DFT results

At the r²SCAN+rVV10 + transition-state theory with a kT/h prefactor level, an O vacancy near the interface of amorphous HfO2 on monolayer MoS2 (3.1 Å into the amorphous HfO2 from interface 1, total charge +1, reaction: H in the O vacancy → the vacancy + H on a nearby anion) (remark: one path at one site in one model; not checked against measurements) shows a log10 of the zero-point-corrected forward rate per second (at 125 °C) of -17.7 and a log10 of the zero-point-corrected forward rate per second (at 400 °C) of -4.9. At the r²SCAN-D4/SMD//B3LYP-D4 level, the aqueous cleavage of the B-N bond of B(OH)2-NHB(NH2)2 (a cluster model of boron nitride) by H3PO4 (extra explicit waters: 3, etchant: 1 M, mechanism: associative) (remark: this method missed its lab check) shows a Gibbs energy of the product complex relative to the separated reactants (25 °C) of -36.1 kJ/mol. At the r²SCAN-D4//PBE0-D3(BJ) level, the gas-phase reaction SiH2(NHtBu)2 + H2O → SiH(NHtBu)2(OH) + H2 (remark: not checked against measurements; the barrier from the reactants' complex may be much higher) shows an activation enthalpy at 298 K (one step, from separated reactants) of 105.7 kJ/mol. According to r²SCAN with semicore states, an O atom (bonded to 3 In at 2.08 to 2.20 Å) in In-Ga-Zn oxide (amorphous, 10:1:1 metal atomic ratio) (defect-free quenched configuration #1) (remark: such values missed their lab check; a learned potential made the glass; the sign means little, as η is near 1) has a quadrupole coupling C_Q of ¹⁷O of 6.03 MHz. According to r²SCAN-D4//ωB97X-D3(BJ), the gas-phase ion-pair formation e⁻ + MoCpCl(CO)3 → MoCp(CO)3⁺ + Cl⁻ + e⁻ (remark: not checked against measurements) has a thermochemical threshold energy at 0 K of 6.99 eV. According to transition-state theory on rev-vdW-DF2//r²SCAN+rVV10, the reaction HfCl4 → HfCl3* + Cl* at a full inhibitor layer of pentanenitrile (bound by BuCN → C5H8N* + ½ H2; 2.7 per nm²) on bare tungsten(110) (1.48 nm² surface unit cell, gas-phase pressure of 10 Pa) (remark: not checked against measurements; from a constrained structure, not a true saddle; the product can fall back, so it assumes a further step that takes 1 s; the top may be a constrained point on the way into the layer; with estimated vibrations) has a log10 of the net rate per site in s⁻¹, ignoring competing reactions (150 °C) of -5.8, a log10 of the net rate per site in s⁻¹, ignoring competing reactions (250 °C) of -7.4 and a log10 of the net rate per site in s⁻¹, ignoring competing reactions (350 °C) of -8.4. According to HSE06, an O interstitial neighboring an O interstitial in alpha-quartz silicon dioxide (charge 0, spin 1, about C1 symmetry, nucleus: O with 2 Si at 1.61 to 1.62 Å, 2.41 Å from the atom with the most spin) has an isotropic ¹⁷O hyperfine coupling a of -3.13 MHz, an axial ¹⁷O hyperfine coupling b (A∥ = a + 2b) of -1.26 MHz, a quadrupole coupling eQVzz/h of ¹⁷O of -6.02 MHz, a field-gradient asymmetry η of 0.14, a net spin on the atom (in its Voronoi cell) of 0.013 electrons and a net s spin on the atom (in its PAW sphere) of 0.001 electrons. According to HSE06-D3(BJ)//r²SCAN+rVV10, the reaction AlCl3(NH3)2* + 3 H* (on O) → Al vacancy holding 3 H + AlCl3(NH3)2(g) at a top Al atom (originally bonded to 3 O) on clean amorphous Al2O3 surface (A = 1.11 nm² per surface cell) (remark: not checked against measurements; one patch of a glass that a learned potential made) has a desorption energy of the etch product of 2.58 eV. According to r²SCAN, an interstitial B atom in molybdenum (minimum-energy geometry along the jump path) (remark: the same calculation in PBEsol missed its lab check) has a relaxation volume of 9.8 Å³. According to PBE0-D3(BJ)//ωB97X-D3(BJ), the gas-phase dissociative electron attachment e⁻ + CoCl2(OMe2) → CoCl(OMe2)⁻ (as loosely held pieces) + Cl (remark: not checked against measurements) has a thermochemical threshold energy at 0 K of 3.40 eV. According to a collision-limit estimate on ωB97M(2)//PBE0-D3(BJ), the gas-phase reaction InMe2I → InMeI + Me (remark: not checked against measurements) has a log10 of an upper bound on the high-pressure rate constant in s⁻¹ (200 °C) of -10.8, a log10 of an upper bound on the high-pressure rate constant in s⁻¹ (300 °C) of -5.7 and a log10 of an upper bound on the high-pressure rate constant in s⁻¹ (400 °C) of -2.1. At the ωB97M-V//ωB97X-D3(BJ) level, gaseous Sn(tBu)(NMe2)3 (name: (tert-butyl)tris(dimethylamido)tin) shows a N 2p share of the orbital emptied by vertical ionization of 78 %, a H 1s share of the orbital emptied by vertical ionization of 18 % and a root-mean-square radius of the orbital emptied by vertical ionization of 2.3 Å. According to harmonic transition-state theory on rev-vdW-DF2, the reaction CH3CHCHCH2* → CH2CHCHCH2* + H* on Ru(10-11) (remark: this method missed its lab check on barriers) has a log10 of the forward rate constant in s⁻¹ (200 °C) of 10.8, a log10 of the forward rate constant in s⁻¹ (300 °C) of 11.2, a log10 of the forward rate constant in s⁻¹ (400 °C) of 11.5 and a log10 of the backward rate constant in s⁻¹ (300 °C, per site at unit coverages) of 6.4. According to r²SCAN ΔSCF, an In atom (with a share of the trapped electrons; neighbours O at 2.17, 2.21, 2.25 and 2.26 Å; nearest metal Ga at 2.75 Å; 1.69 Å from the defect) at an O vacancy (charge 0; the missing O was bonded to 1 In, 1 Ga and 1 Zn; nearest metals Ga at 1.5 Å, In at 1.7 Å, Zn at 2.0 Å, Ga at 3.1 Å and Zn at 3.5 Å) in In-Ga-Zn oxide (amorphous, 2:1:1 metal atomic ratio) (remark: not checked against measurements; a learned potential made the glass) has a core-level In 3d binding-energy shift (relative to its element's mean in the defect-free film) of 0.07 eV. At the rev-vdW-DF2 level, RhH(PF3)3 adsorbed on P-precovered Rh(111) with 5.1 P atoms per nm² (lateral cell area: 1.57 nm²) shows a shortest bond from adsorbate Rh to surface P of 2.46 Å, a shortest bond from adsorbate Rh to surface Rh of 2.89 Å, a shortest bond from adsorbate H to surface Rh of 1.83 Å, a longest Rh-P bond length within the adsorbate of 2.28 Å, a longest F-P bond length within the adsorbate of 1.58 Å and a Rh-H bond length within the adsorbate of 1.92 Å. At the PBEsol on r²SCAN+rVV10 geometries level, SrTiO3 with the perovskite structure ((111) film clamped to the lattice of SrVO3, space group P-1, pseudocubic axes a ≤ b ≤ c) (remark: this method missed its lab check) shows an optical permittivity along a of 6.29, an optical permittivity along b of 6.29 and an optical permittivity along c of 6.29. At the scalar-relativistic ωB97M-V level, the isolated neutral Cr–Lu diatomic system (lowest-energy state found, with respect to the isolated atoms) (remark: not checked against measurements) shows an interaction energy (1.3 Å apart) of 28.38 eV, an interaction energy (1.4 Å apart) of 17.58 eV, an interaction energy (1.5 Å apart) of 10.93 eV, an interaction energy (1.6 Å apart) of 6.652 eV, an interaction energy (1.8 Å apart) of 2.612 eV and an interaction energy (2 Å apart) of 1.210 eV. At the HISS level, oxygen interstitial (O_i) in a-InGaZnO4 quenched at a rate of 3 K/ps (at a site where it rests at charge 0 as a peroxide ion, with O bonded to Ga at 2.06 Å, In at 2.37 Å, In at 2.44 Å, and O bonded to Ga at 1.86 Å, In at 2.44 Å, Fermi level at the conduction band minimum, against ½O2) (remark: a learned potential made the glass; not checked against measurements, and a related check on crystals missed; one site in one model) shows a formation energy (charge -2) of -1.91 eV. According to r²SCAN, an unsupported 1.75-nm-thick nanosheet with (110) faces, made of gold (Fm-3m, No. 225) (12-atomic-layer-thick film) (remark: not checked against measurements) has an excess energy over the bulk crystal (0 K) of 0.135 eV/atom and an excess energy per nominal surface area (0 K) of 1.08 J/m². According to rev-vdW-DF2//r²SCAN+rVV10, Si(111), with one H on each top Si atom, after adsorbing 6.9 H per nm² (1.15 nm² cell) (remark: a rebuilt layer, which a real surface needn't reach; r2SCAN+rVV10 missed its lab check on level shifts) has a shift of the vacuum level from the unmodified surface (against the potential deep in the slab) of 0.09 eV. At the PBE0-D3(BJ)//ωB97X-D3(BJ) level, the gas-phase dissociation NiCl → Ni + Cl (remark: not checked against measurements; the double hybrid and the other functionals disagree) shows a bond dissociation energy at 0 K of 3.75 eV. At the r²SCAN level, an O-site vacancy neighboring an O-site vacancy in bixbyite indium(III) oxide (ground-state configuration in each charge state) (remark: not checked against measurements) shows a relaxation volume (charge +2, Fermi level at the valence band top) of 2.9 Å³, a relaxation volume (charge +2, Fermi level at the conduction band bottom) of 13.7 Å³, a slope of the formation energy with tensile biaxial strain in the (001) plane (charge +2, Fermi level at the valence band top, minimum over orientations) of -46 meV/%, a slope of the formation energy with tensile biaxial strain in the (001) plane (charge +2, Fermi level at the valence band top, maximum over orientations) of -22 meV/%, a slope of the formation energy with tensile strain under uniaxial stress along [110] (charge +2, Fermi level at the valence band top, minimum over orientations) of -50 meV/% and a slope of the formation energy with tensile strain under uniaxial stress along [110] (charge +2, Fermi level at the valence band top, maximum over orientations) of 18 meV/%. At the r²SCAN+rVV10 level, a Si atom (in CH3Cl2Si; bonded to C and 2 Cl, and to O of the surface) of reacted SiMeCl3 (split into CH3Cl2Si (on Ir and O) and Cl (on Ir)) on Ir(111) surface with a 1/4 ML (2×2) oxygen overlayer in fcc hollow sites (adsorbed at an areal density of 0.98/nm²) (remark: other products may be lower) shows a bond length Si-C of 1.84 Å, a shortest bond length Si-Cl of 2.04 Å, a longest bond length Si-Cl of 2.16 Å, a bond length Si-O (to the surface) of 1.58 Å and a height above the adsorbate-free surface's top heavy atom of 2.0 Å. According to ωB97M-V//ωB97X-D3(BJ), gaseous Pt(PF3) (name: (trifluorophosphine)platinum) has a change in the cation's energy on relaxing from the neutral's geometry of -0.31 eV and a change in the anion's energy on relaxing from the neutral's geometry of -0.17 eV.